Calculated properties

At the r2SCAN level, Ba2S3 in I41md, tetragonal shows a crystal density of 4.22 g/cm³, an energy above the lowest-energy combination of other phases of 49 meV per atom and a cohesive energy of 4.51 eV atom⁻¹. In experiments on it, the density is 4.13 g/cm³ (single crystal, X-ray density, X-ray diffraction). At the r2SCAN level, rock-salt ZrC in Fm-3m, cubic shows a crystal density of 6.56 g/cm³, an energy above the lowest-energy combination of other phases of -65 meV per atom, a cohesive energy of 7.65 eV atom⁻¹ and a DOS(EF) of 0.13 per eV per atom. In the lab, it shows a density of 6.7 g/cm³ (theoretical density) and a cohesive energy of 7.86 eV per atom (NaCl-type). According to r2SCAN, Y4AgS2 in Cmcm, orthorhombic has a crystal density of 5.12 g/cm³, an energy above the lowest-energy combination of other phases of 0 meV per atom, a cohesive energy of 5.02 eV atom⁻¹ and a DOS(EF) of 0.47 per eV per atom. At the r2SCAN+rVV10 level, KPt2S3 in R-3m, rhombohedral shows a crystal density of 6.46 g/cm³, an energy above the lowest-energy combination of other phases of -33 meV per atom and a cohesive energy of 4.51 eV atom⁻¹. Experiment gives KPt2S3 (phase not stated) a density of 6.44 g/cm³ (288 K). At the r2SCAN+rVV10 level, La3Pd4Zn4 in Immm, orthorhombic shows a crystal density of 8.27 g/cm³, an energy above the lowest-energy combination of other phases of -7 meV per atom, a cohesive energy of 4.09 eV atom⁻¹ and a DOS(EF) of 0.49 per eV per atom. At the r2SCAN level, SmScO3 in Ibca, orthorhombic shows a crystal density of 5.74 g/cm³ and an energy above the lowest-energy combination of other phases of 101 meV per atom. At the r2SCAN level, Y2SeS in R3m, rhombohedral shows a crystal density of 5.28 g/cm³, an energy above the lowest-energy combination of other phases of -7 meV per atom, a cohesive energy of 5.58 eV atom⁻¹ and a DOS(EF) of 0.12 per eV per atom. According to r2SCAN, Cs3ScSe3 in P21/c, monoclinic has a crystal density of 3.94 g/cm³, an energy above the lowest-energy combination of other phases of 6 meV per atom and a cohesive energy of 3.60 eV atom⁻¹.